cobalt at the coincidence-lattice interface of molybdenum (110) with the titanium-terminated (111) face of TiN, Γ = 1/0.98 atoms/nm², 14:13 interface supercell, twisted by 0.8°, TiN lattice strained 0.2% and -2.7% by r2SCAN (remark: this method missed its lab check; an idealized interface, with no sites tried inside the TiN) -> Rice-Wang embrittlement energy per solute atom, signed negative for embrittlers and positive for cohesion enhancers, solute ending up on the TiN fracture surface 0.30 eV, change in work of separation per unit area, solute on the TiN fracture surface 0.05 J/m2